With r2SCAN on HSE06 geometries, we obtain for La on Hf's site next to Si on Hf's site in HfO2 in Pca21 (charge 0, spin 1/2, about C1 symmetry, nucleus: Hf with 7 O at 2.06 to 2.20 Å, 2.14 Å from the atom with the most spin) (remark: a lower, rearranged state exists; the electron may be partly the host's own) a local spin population from Voronoi analysis of -0.009 electrons. Calculations on Zn on Si's site in 3C-SiC in F-43m (3C polytype, charge +1, spin 3/2, about Td symmetry, nucleus: Si with 4 C at 1.87 to 1.89 Å, 1.87 Å from the atom with the most spin, mean of 12 alike) with r2SCAN on HSE06 geometries yield a local spin population from Voronoi analysis of 0.005 electrons.